First-principles data

Compound, Symmetry, Functional, Theoretical energy band gap [eV]
Co1 Ge2 Ni4 Pd1 Pt2 Si2, No. 107, HSE06 hybrid DFT, 0.00